{"formula": "Ti3HfC3N", "sg": "Amm2", "xc": "PBEsol", "lowest optical phonon at the zone centre (negative if imaginary) [cm⁻¹]": 183.3, "electron-phonon coupling constant λ": 0.365, "electrons' mean free path at 300 K [nm]": 9.527}
{"formula": "Cd6S3Se2Te", "sg": "R3m", "xc": "PET-OMat-S (machine-learned potential)", "lowest optical phonon at the zone centre (negative if imaginary) [cm⁻¹]": 20.81, "mean lattice thermal conductivity at 300 K [W/(m K)]": 3.907, "lattice thermal conductivity across the c axis at 300 K [W/(m K)]": 4.111, "lattice thermal conductivity along the c axis at 300 K [W/(m K)]": 3.500, "mean lattice thermal conductivity at 300 K with a single isotope of each element [W/(m K)]": 3.972}
{"formula": "PdNiSn4", "sg": "P4/mmm", "case": "at a pressure of 6 GPa", "xc": "HSE06", "lowest optical phonon at the zone centre (negative if imaginary) [cm⁻¹]": 83.22}
{"formula": "RhPd3Zn4", "sg": "P4/mmm", "xc": "PET-OMat-S (machine-learned potential)", "lowest optical phonon at the zone centre (negative if imaginary) [cm⁻¹]": 75.81}
{"formula": "Al3P2Sb", "sg": "I-4m2", "case": "under uniaxial strain of +2% in the [001] direction", "xc": "PBEsol", "lowest optical phonon at the zone centre (negative if imaginary) [cm⁻¹]": 78.57, "mean lattice thermal conductivity at 300 K [W/(m K)]": 26.03, "lattice thermal conductivity across the c axis at 300 K [W/(m K)]": 30.33, "mean lattice thermal conductivity at 300 K with a single isotope of each element [W/(m K)]": 26.35}
{"formula": "MgSnBr6", "sg": "R-3", "case": "+3% biaxial strain in the (0001) plane", "xc": "r2SCAN", "lowest optical phonon at the zone centre (negative if imaginary) [cm⁻¹]": 53.91, "mean electronic relative permittivity": 4.360, "long-wavelength refractive index (mean over directions)": 2.088}
{"formula": "Y2PtAu", "sg": "P4/mmm", "xc": "HISS", "lowest optical phonon at the zone centre (negative if imaginary) [cm⁻¹]": 61.86}
{"formula": "NbFe2In", "sg": "Fm-3m", "case": "(110)-plane biaxial strain: +2%, cell clamped out of plane", "xc": "HSE06", "lowest optical phonon at the zone centre (negative if imaginary) [cm⁻¹]": 166.2}
{"formula": "ordered In0.2Ga0.8Sb", "sg": "R3m", "case": "(0001)-plane biaxial strain: +2.4%", "xc": "PBEsol", "lowest optical phonon at the zone centre (negative if imaginary) [cm⁻¹]": 28.65}
{"formula": "CaCuAl", "sg": "P-62m", "xc": "PBEsol", "lowest optical phonon at the zone centre (negative if imaginary) [cm⁻¹]": 96.49, "resistivity from phonons at 300 K (in the basal plane) [μΩ cm]": 14.79, "resistivity from phonons at 300 K (along c) [μΩ cm]": 16.35, "electron-phonon coupling constant λ": 0.304, "electrons' mean free path at 300 K [nm]": 9.815}
{"formula": "LaAlSb2S6", "sg": "R3m", "xc": "PET-OMAD-S+D3(BJ) (machine-learned potential)", "lowest optical phonon at the zone centre (negative if imaginary) [cm⁻¹]": 26.63}
{"formula": "ZnNi2AuN", "sg": "P4/mmm", "xc": "PET-OMat-S (machine-learned potential)", "lowest optical phonon at the zone centre (negative if imaginary) [cm⁻¹]": 82.35}